DFT results

HSE06 run on RuIr2Co, (100)-oriented slab, ~8 Å slab cut parallel to {110} of the tetragonal parent structure, with Pt occupying the outermost Ru sites finished: density of states within about 0.2 eV of the Fermi level = 0.600 states/eV per atom, spin polarisation near the Fermi level = -17.05 %, largest spin moment on one atom = 2.378 μB
BEEF-vdW run on orthorhombic uranium monosilicide (USi) [Pnma], (010) slab, 5.2 Å thick film finished: computed band gap = 0.0 eV
PBEsol run on trigonal Hf3Ni4Si2 [P31m], neutral point defect V_Ni (9-fold site), 27-atom supercell, referenced to the pure elements finished: formation energy = 0.8 eV
MS-B86bl run on orthorhombic SrZn2Al5 [Immm] (remark: doubtful: it includes the strain energy of another functional's geometry) finished: formation energy = -0.1 eV/atom
LDA run on monoclinic Hf2Ni2Zn3 [C2/m] (remark: doubtful: it includes the strain energy of another functional's geometry) finished: formation energy = -0.4 eV/atom
PBEsol run on monoclinic Pt2AuZn6(010) surface [C2/m], 3.8 Å thick film finished: work function = 4.2 eV
PBEsol run on MgHfN2 [Fdd2] (remark: doubtful: it relaxed to a cell whose proportions differ from the given one's by over 8%) finished: volume = 14 Å³/atom
PET-OMat-S (machine-learned potential) run on TiVIn [I4mm] finished: volume = 18 Å³/atom
optB86b-vdW run on ZrS [P4/nmm], Bi substituting for Zr, 1 in 16 (remark: doubtful: it includes the strain energy of another functional's geometry) finished: substitution energy = 3.5 eV
PBEsol run on SrCaAg3 [Cmcm], Na substituting for Ca, 1 in 6 finished: density of states within about 0.4 eV of the Fermi level = 0.443 states/eV per atom
vdW-DF2 run on monoclinic Mo2V2S5Se3 [Pm], neutral point defect Se_Mo (next to 6 S), 24-atom supercell, referenced to the pure elements (remark: doubtful: it includes the strain energy of another functional's geometry) finished: formation energy = 5.9 eV
r2SCAN+SOC run on orthorhombic Hf3Se(010) surface [Cmcm], 10.2 Å thick film (remark: doubtful: it includes the strain energy of another functional's geometry) finished: surface energy = 2.1 J/m2